Computed values

| compound | space group | case | method | remark | result | expt. |
|---|---|---|---|---|---|---|
| Fe$_{2}$CaPAs | I4mm | - | PW91 | - | DOS within ~0.2 eV of E$_{F}$ 0.448 states/eV per atom | - |
| Ge$_{2}$SiC | Pmm2 | under 12 GPa pressure | vdW-DF-cx | - | DOS within ~0.2 eV of E$_{F}$ 0.131 states/eV per atom | - |
| Sn$_{4}$AuIn$_{4}$Cu | C2 | - | LAK | - | DOS within ~0.2 eV of E$_{F}$ 0.361 states/eV per atom | - |
| Pt$_{3}$S$_{2}$Se$_{4}$ | C2/m | C2/m-type order, 39% pairs of dissimilar atoms | PBE+D3(BJ) | doubtful | DOS within ~0.2 eV of E$_{F}$ 0.177 states/eV per atom | - |
| NbTi$_{4}$N$_{5}$ | I4/m | biaxially strained by -3% in the (001) plane | DFT-PBE | doubtful: the k-mesh, or the interpolation on it, may be too coarse | DOS within ~0.2 eV of E$_{F}$ 0.380 states/eV per atom | - |
| NaCl-type lanthanum monotelluride | - | - | DFT (LDA) | - | DOS within ~0.2 eV of E$_{F}$ 0.560 states/eV per atom; average Fermi velocity 8.376 10⁵ m/s | - |
| NiAs-type chromium monotelluride | P6$_{3}$/mmc | - | DFT (LDA) | - | DOS within ~0.2 eV of E$_{F}$ 0.573 states/eV per atom; average Fermi velocity 3.530 10⁵ m/s; spin polarization near the Fermi level 40.38 %; largest atomic spin magnetic moment 3.345 μ_B | ordered moment = 2.45 μB (NiAs type, for Cr) |
| GaPSe$_{3}$ | R$\bar{3}$ | - | DFT (LDA) | - | DOS within ~0.2 eV of E$_{F}$ 0.432 states/eV per atom; arithmetic mean of the Voigt and Reuss shear moduli 11.78 GPa; Young's modulus E in the Hill approximation 31.03 GPa; single-crystal elastic constant C11 61.37 GPa; single-crystal elastic constant C12 31.68 GPa; single-crystal elastic constant C13 14.23 GPa | - |
| TlZnAg$_{6}$ | P4/mmm | - | DFT (LDA) | doubtful: the k-mesh, or the interpolation on it, may be too coarse | DOS within ~0.2 eV of E$_{F}$ 0.294 states/eV per atom | - |
| Ni$_{4}$Si$_{3}$Ge | Pm | - | DFT-PBE | - | DOS within ~0.2 eV of E$_{F}$ 0.302 states/eV per atom | - |
| PbH4 | Cmcm | - | DFT-PBEsol | - | DOS within ~0.2 eV of E$_{F}$ 0.166 states/eV per atom | - |
| Sn2P | I41/amd | +0.75% biaxial strain in the (001) plane | DFT (r2SCAN) | - | DOS within ~0.2 eV of E$_{F}$ 0.352 states/eV per atom | - |
| TiTa3C4 | P3m1 | - | WC | - | DOS within ~0.2 eV of E$_{F}$ 0.498 states/eV per atom | - |
| InPdAu$_{2}$ | P4/mmm | -3% (001) biaxial strain, out-of-plane dimension fixed | DFT (LDA) | - | DOS within ~0.2 eV of E$_{F}$ 0.390 states/eV per atom; average Fermi velocity 7.558 10⁵ m/s; E(ε) − E(0) 35.30 meV atom⁻¹; mean biaxial stress (tension positive) -12.01 GPa | - |
| WHfN$_{2}$ | P$\bar{6}$m2 | - | DFT-PBE | - | DOS within ~0.2 eV of E$_{F}$ 0.169 states/eV per atom; average Fermi velocity 2.803 10⁵ m/s | - |
| Ag$_{2}$LiO$_{6}$ | P321 | same cell size and shape as LiAg$_{2}$F$_{6}$ | DFT-PBE | - | DOS within ~0.2 eV of E$_{F}$ 1.556 states/eV per atom | - |